Calculated properties

Crystal & Space group & System & Method & Result & measured \\
\hline
Sn$_{4}$Ag$_{4}$Ni(20-23) surface & P-6m2 & ISPIN = 1 & DFT (r2SCAN) & E$_{surf}$ 0.79 J m⁻² & - \\
Y$_{3}$SbO$_{7}$ & Cmcm & - & DFT (r2SCAN) & shear elastic modulus 96 GPa; modulus of elasticity in tension 242 GPa & - \\
SrLu2Hf4S12 & P-31m & - & DFT (r2SCAN) & bulk elastic modulus 30 GPa & - \\
CuY$_{2}$LuO$_{6}$ & P-1 & - & DFT (r2SCAN) & bulk elastic modulus 159 GPa & - \\
YLa$_{4}$ON$_{4}$(201) surface & C2/m & - & DFT-PBEsol & E$_{surf}$ 0.99 J m⁻² & - \\
HgCuPS$_{4}$ & Pna2$_{1}$ & - & DFT (r2SCAN) & crystallographic density D$_{x}$ 4.70 g/cm³; formation energy with respect to competing phases 30 meV atom⁻¹; atomisation energy per atom 3.06 eV/atom & - \\
Ti12Pt2Au4C9 & R-3m & - & DFT (r2SCAN) & V/N 12.5 Å³ per atom & - \\
Ag$_{2}$BaSiSe$_{4}$ & P3$_{1}$21 & - & hybrid DFT (HSE06) & calculated E$_{gap}$ 2.16 eV & Ag2BaSiSe4 (tetragonal, I-42m): band gap = 1.83 eV \\